Calculated properties

| formula | case | functional | remark | result |
|---|---|---|---|---|
| HfO<sub>2</sub> with an interfacial layer of SiO<sub>2</sub> on Si<sub>0.75</sub>Ge<sub>0.25</sub>(001) strained to match silicon | Ge atom (bonded to 1 P at 2.36 Å, 2 Si at 2.38 Å and 1 Ge at 2.44 Å; bonded to the added P; 1.7 Å into the Si0.75Ge0.25 from the Si0.75Ge0.25/SiO2 interface at the channel's lower face) at a Si dangling bond (backed by two Ge and one O) with P in place of the Si (charge 0; 0.3 Å into the Si0.75Ge0.25 from the Si0.75Ge0.25/SiO2 interface at the channel's lower face) in a stack | PBEsol ΔSCF on HSE06 geometries | atoms' shifts narrowly missed their lab check; one small model of the interface; the alloy is an ordered stand-in | Ge 2p BE shift vs. the same atom without the defect 0.12 eV; Ge 2p binding-energy shift excluding final-state screening, vs. the same atom with no defect 0.13 eV; final-state contribution to the Ge 2p core-level shift relative to the same atom without the defect -0.01 eV |
| N<sub>2</sub>/NiAl(110), clean surface | non-dissociative adsorption, θ = 1.08 nm⁻² | rev-vdW-DF2 | the same calculation in r2SCAN+rVV10 missed its lab check | adsorption energy (negative if bound) -0.16 eV |